First-principles data

compound & space group & case & theory & pair binding energy (negative = bound) [eV] \\
\hline
Y$_{6}$O$_{8}$Cl & P1 & close pair & GGA-PBE & 0.030 \\